Simulation summary

r2SCAN run on orthorhombic Cu2Ir4B3 (Amm2) finished: interband ε2 (3 eV) = 17, interband ε2 (5 eV) = 9.9
r2SCAN run on tetragonal In2Au5Mg (I4/mmm) finished: plasma frequency = 7.41 eV, rms Fermi velocity = 12.2 ×10⁵ m/s, resistivity times mean free path = 11.4 ×10⁻¹⁶ Ω m², lowest plasma frequency = 6.54 eV, highest plasma frequency = 7.81 eV, resistivity times mean free path along best axis = 10.5 ×10⁻¹⁶ Ω m²
r2SCAN run on tetragonal NiMo4V5 (P4/mmm) finished: wavelength (dip in reflectance) = 420 nm, reflectance (dip in reflectance) = 56 %
r2SCAN run on Ag5Zn3 (P4/mmm) finished: plasma frequency = 8.78 eV, rms Fermi velocity = 13.4 ×10⁵ m/s, resistivity times mean free path = 8.85 ×10⁻¹⁶ Ω m², lowest plasma frequency = 8.67 eV, highest plasma frequency = 8.83 eV, resistivity times mean free path along best axis = 8.35 ×10⁻¹⁶ Ω m²
r2SCAN run on tetragonal PdMg (P4/mmm) finished: quadrupole coupling size (Pd) = 17.7 MHz, highest NQR line (Pd) = 5.30 MHz
r²SCAN+rVV10 run on orthorhombic AlLaBa2S5 (Cmc2_1) finished: mean Bader basin volume (Ba) = 26.2 Å³, mean Bader basin volume (La) = 21.1 Å³, mean Bader basin volume (Al) = 5.7 Å³, mean Bader basin volume (S) = 33.2 Å³
r2SCAN run on cubic Ni6Sr2B (Fm-3m) finished: absorption of a small sphere in water (400 to 700 nm) = 15 μm²/μm³, absorption of a small sphere in water (700 to 1350 nm) = 7.3 μm²/μm³
r2SCAN run on trigonal ZnNa2K3F9 (P-3m1) finished: energy of formation = -2.5 eV per atom
r²SCAN + SOC run on CsSCN (Pnma) finished: valence spin splitting = 0.00 meV, valence spin splitting coefficient α = 0.00 eV Å, conduction spin splitting = 0.00 meV, conduction spin splitting coefficient α = 0.00 eV Å
r²SCAN+U run on monoclinic TaMnBa2O6 (C2/c) finished: elastic constant (C44) = 74.9 GPa, elastic constant (C55) = 74.5 GPa, elastic constant (C66) = 91.7 GPa, elastic constant (C15) = 10.4 GPa, elastic constant (C25) = -21.4 GPa, elastic constant (C35) = -9.9 GPa
r2SCAN run on hexagonal AlGaZn4Pt2 (P-6m2) finished: field gradient Vzz (Ga) = 16.4 ×10²¹ V/m², field gradient's asymmetry (Ga) = 0.00, quadrupole coupling size (Ga) = 67.7 MHz, highest NQR line (Ga) = 33.9 MHz, field gradient Vzz (Al) = 5.96 ×10²¹ V/m², field gradient's asymmetry (Al) = 0.00
r2SCAN run on hexagonal InAuCa (P-62m) finished: states at Fermi level with spin-orbit coupling = 0.50 per eV per atom
r²SCAN+rVV10 run on triclinic C13H18O2 (P-1) finished: elastic constant (C11) = 21.7 GPa, elastic constant (C12) = 8.5 GPa, elastic constant (C13) = 7.6 GPa, elastic constant (C22) = 19.8 GPa, elastic constant (C23) = 11.6 GPa, elastic constant (C33) = 20.5 GPa
r²SCAN+U run on FeSc2PuO8 (Cmmm) finished: volume = 12 Å³ per atom
r²SCAN+rVV10 run on Tl4Sc3NpTe8 (R-3m) finished: volume = 32 Å³ per atom
r2SCAN run on tetragonal TaHfSb (I4/mmm) finished: field gradient Vzz (Hf) = -18.9 ×10²¹ V/m², field gradient's asymmetry (Hf) = 0.00, quadrupole coupling size (Hf) = 1539 MHz, highest NQR line (Hf) = 330 MHz, field gradient Vzz (Ta) = -28.8 ×10²¹ V/m², field gradient's asymmetry (Ta) = 0.09
r2SCAN run on Ba2Rh4InSn (P-3m1) finished: wavelength (dip in reflectance) = 530 nm, reflectance (dip in reflectance) = 43 %
r²SCAN+rVV10 run on Hg2GeI6 (C2/m) finished: mean Bader charge (Hg) = 0.44 e, mean Bader charge (Ge) = 0.76 e, mean Bader charge (I) = -0.28 e
r2SCAN run on tetragonal Pt4MgBa2Sb3 (P-4m2) finished: colour CIELAB (L*) = 76, colour CIELAB (a*) = -2, colour CIELAB (b*) = 12, colour CIELAB (C*) = 12
r²SCAN + SOC run on BaIn2O4 (P21/c) finished: valence spin splitting = 0.00 meV, valence spin splitting coefficient α = 0.00 eV Å, conduction spin splitting = 0.00 meV, conduction spin splitting coefficient α = 0.00 eV Å
r²SCAN+rVV10 run on Ba4As (Fdd2) finished: electrons outside the atoms per formula unit = 0.15
r2SCAN run on Li3Bi2ScS6 (C2/m) finished: energy above hull = 15 meV/atom, cohesive energy = 3.81 eV/atom, density = 4.58 g/cm³, formation energy with spin-orbit coupling = -1.164 eV/atom
r²SCAN+U run on monoclinic MgMnO5P (Cc) finished: Neel temperature = 30 K, mean field temperature = 63 K, Curie Weiss temperature = 55 K, magnon bandwidth = 16 meV, fastest magnon speed = 1.0 km/s, slowest magnon speed = 0.33 km/s
r²SCAN+U run on βII-MnLi2SiO4 finished: elastic constant (C11) = 206 GPa, elastic constant (C12) = 78.4 GPa, elastic constant (C13) = 74.2 GPa, elastic constant (C22) = 132 GPa, elastic constant (C23) = 43.7 GPa, elastic constant (C33) = 156 GPa
r²SCAN+U run on CoFeAm2O6 (P21/c) finished: mean Bader charge (Co) = 1.52 e, mean Bader charge (Fe) = 1.87 e, mean Bader charge (Am) = 2.10 e, mean Bader charge (O) = -1.26 e
r2SCAN run on Pd7Ge (Fm-3m) finished: shear modulus = 40.4 GPa, Young's modulus = 113 GPa, Poisson ratio = 0.40, density = 11.4 g/cm³, hydrostatic bulk modulus = 183 GPa, universal anisotropy index = 1.6
r²SCAN+U run on monoclinic VScSbO6 (C2/c) finished: sizes of spin moments (with spin-orbit coupling, V) = 0.80 μB, net spin moment (with spin-orbit coupling) = 1.00 μB per formula unit
r2SCAN run on cubic PtIrV6 (Pm-3), recoil-free γ-ray resonance absorption by iridium-193 finished: isomer shift against Ir metal (Ir) = 2.38 mm/s, quadrupole splitting (Ir) = 0.00 mm/s
r2SCAN run on cubic ZrInBa2O6 (Fm-3m) finished: nearest neighbours (Zr–O) = 2.08 Å, nearest neighbours (In–O) = 2.14 Å, nearest neighbours (Ba–O) = 2.99 Å
r²SCAN+rVV10 shifted to the HSE06 gap run on hexagonal GaNa3K6P4 (P6_3/mmc) finished: refractive index at long wavelengths = 2.42, electronic permittivity = 5.85, refractive index at 589 nm = 2.86, birefringence at long wavelengths = 0.259, birefringence at 589 nm = 0.510, onset of direct absorption at 1 per μm = 1.88 eV
HSE06 run on CuScSnSe2S (Cmcm) finished: calculated band gap = 1.6 eV
r²SCAN+rVV10 shifted to the HSE06 gap run on triclinic C9H16B9CoP2 (P-1) finished: refractive index at long wavelengths = 2.02, electronic permittivity = 4.07, refractive index at 589 nm = 2.10, birefringence at long wavelengths = 0.166, birefringence at 589 nm = 0.238, Abbe number = 14